Computed values

Q: What does r2SCAN+rVV10 give for CrOCl in bilayer form?
A: The work of adhesion (W_ad) is 0.237 J m-2, the interfacial shear stiffness is 20.1 GPa/nm and the interlayer gap between outermost atomic planes is 2.659 Å.

Q: What does r2SCAN+rVV10 give for the WSSe monolayer (Se side down)/Ti (0001) interface?
A: The work of separation without relaxation is 1.526 J m-2, the interlayer distance is 2.383 Å, the work function Φ of the contact is 4.651 eV and the shift of the vacuum level caused by the 2D overlayer is 0.213 eV.

Q: What does r2SCAN+rVV10 give for I4/mmm Pt₂Si (101) on top of Fm3̄m HfO₂ (111)?
A: The smallest cross-interface atomic separation is 2.25 Å and the interface dipole is 0.47 eV.

Task: estimate the HSE result for an zirconium atom replacing molybdenum at the interface between Mo(110) and the 4H-SiC(0001) substrate (2D concentration of 1.22×10¹⁴ atoms per cm²) (remark: the contact is strongly strained; an idealized interface; the same calculation in r2SCAN failed its lab check on Si and Ge).
Answer: energy of segregation from the molybdenum interior to the interface -1.21 eV

Q: What does dielectric-dependent PBE0 give for the a-B₂O₃/GaN heterojunction (remark: a learned potential made the glass)?
A: The calculated energy gap of the insulator is 10.384 eV.

Q: What does a dielectric-dependent hybrid with spin–orbit coupling give for β-AlIn0.25Ga0.75O3/β-Al0.75Ga1.25O3 on β-Al0.75Ga1.25O3(−201)?
A: The conduction band offset ΔE_c (positive if lower in β-AlIn₀.₂₅Ga₀.₇₅O₃) is -0.009 eV, the calculated band gap of β-AlIn₀.₂₅Ga₀.₇₅O₃ is 5.834 eV and the calculated band gap of β-Al₀.₇₅Ga₁.₂₅O₃ is 5.946 eV.

Q: What does r2SCAN with HSE06 band edges give for a film of HfN on Ge (111) (remark: this method failed its lab check)?
A: The electron Schottky barrier is 0.33 eV and the hole Schottky barrier is 0.32 eV.

Task: estimate the r²SCAN result for amorphous Ta0.9Al0.1O2.06N0.23 on GaN (remark: a learned potential made the glass).
Answer: mass density of the insulator 6.798 g/cm³ and electronic dielectric constant of the gate insulator 4.043